When vacancy-mediated Zn diffusion on the In sublattice in c-indium sesquioxide (path: the lowest for long-range travel, charge -4) is calculated with HSE (remark: the pair may not be bound; a rival form or path lies close; not checked against measurements), the ΔP_min, lowest principal value of the transition-state elastic dipole tensor less the orientational average of the ground-state one (P > 0 for expansion) is -2.7 eV, the intermediate principal component of the activation elastic dipole, saddle point minus orientation-averaged ground state (positive if it expands the crystal) is 3.3 eV and the largest principal value of the saddle-point elastic dipole tensor relative to the orientationally averaged ground-state dipole tensor (positive for lattice expansion) is 12.4 eV.
We ran HSE06-D3(BJ)//r2SCAN+rVV10 on the reaction MoHOBr2* + H2 → MoH2OBr* + HBr on Si(100)-(2×1), with one H on each dimer atom, carrying the product of MoO2Br2 → MoOBr2(H)* + O* (with what it took from the surface in brackets) (surface cell area 1.18 nm²) (remark: not checked against measurements) and found that its Ea from the adsorbed state is 0.78 eV, its transition-state level, with the zero of energy at the separated reactants is 0.69 eV, its reaction energy from the separated reactants to the adsorbed products is 0.21 eV, its reaction energy between isolated reactants and isolated products is 0.51 eV and its ΔE_des (gaseous product) is 0.30 eV.
When gaseous Ru(CO)3(NH3)⁺ (cation of: amminetricarbonylruthenium) is calculated with ωB97M-V//ωB97X-D3(BJ), the spin multiplicity of the ground state is 2.
When an O atom (neighbours Zn at 2.02 Å (which has 4 O), Zn at 2.05 Å (4 O), Zn at 2.11 Å (4 O), In at 2.13 Å (5 O); 2.62 Å from the defect) at an O vacancy (charge 0; the missing O was bonded to 2 In, 1 Ga and 1 Zn; nearest metals In at 1.7 Å, Zn at 1.9 Å, In at 2.5 Å, Ga at 2.6 Å and Zn at 3.5 Å) in amorphous InGaZnO_x (In/Ga/Zn molar ratio 4/2/3) (broadening width 1 eV, energies corrected to reproduce the experimental peak in ZnO) is calculated with r2SCAN with a full core hole (remark: such values missed their lab check; a learned potential made the glass; it may ionize in a larger cell), the O K-edge absorption onset at a cross section of 0.25 Mb is 531.09 eV, the centre of gravity of the oxygen K-edge X-ray absorption spectrum over 528–548 eV is 538.38 eV, the O K-edge XAS peak position (1st of 3 peaks) is 534.1 eV, the absorption peak position E_peak at the O K edge (peak 2 of 3) is 538.6 eV and the oxygen K-edge NEXAFS peak position (3rd peak out of 3) is 542.3 eV.
We ran scalar-relativistic r2SCAN on a free pair of neutral helium and hafnium atoms (state: lowest found, energy reference: free atoms) (remark: not checked against measurements; lacks spin-orbit coupling, which matters here) and found that its E_int at R = 0.6 Å is 138.4 eV, its E_int at R = 0.7 Å is 82.74 eV, its E_int at R = 0.8 Å is 51.85 eV, its E_int at R = 0.9 Å is 33.37 eV, its E_int at R = 1 Å is 21.67 eV and its E_int at R = 1.1 Å is 14.05 eV.
When an O atom (bonded to 3 In and 1 Zn; 3.13 Å from the defect) at interstitial H (charge +1; as a hydroxyl; nearest metals In at 2.6 Å, In at 2.6 Å, In at 3.0 Å, In at 3.1 Å and In at 3.2 Å) in amorphous InGaZnO_x (In/Ga/Zn molar ratio 10/1/1) is calculated with r²SCAN (remark: such values missed their lab check; a learned potential made the glass; includes a lasting rearrangement of the glass), the ¹⁷O quadrupole coupling C_Q (eQV_zz/h) is 2.21 MHz and the electric-field-gradient (EFG) asymmetry η is 0.36.
We ran HSE06 on r2SCAN+rVV10 geometries on magnesium substituting for aluminum at the 180-degree domain wall on (21-30) in wurtzite AlN (IDB* inversion boundary, one kink per 2½ unit cells, kink-migration step, biaxial strain of +2% ⊥ P, defect charge q = -1, one defect per 82 Å² of boundary) (remark: not checked against measurements) and found that its Eb of the pristine domain wall (same wall area) is 0.824 eV.
We ran transition-state theory on HSE06-D3(BJ)//r2SCAN+rVV10 on the reaction Si-H* + Ru(EtCp)2 → Si-Ru(EtCp)* + EtCpH (Ru(EtCp)2 = bis(ethylcyclopentadienyl)ruthenium) on 4H-SiC(0001) slab with every top-layer silicon atom terminated by one hydrogen atom (lateral cell area 0.98 nm², under 10 Pa of gas) (remark: r2SCAN+rVV10 missed its lab check on sticking probabilities; a lower path may exist; crowded by its periodic images; on the hexagonally stacked one of this polytype's two terraces; the saddle covers only part of the step; the saddle may be that of another motion) and found that its Arrhenius Ea of the reaction from the adsorbed state at 250 °C is 3.55 eV and its log k (base 10, k in s⁻¹) for the surface reaction from the adsorbed state at 250 °C is -21.6.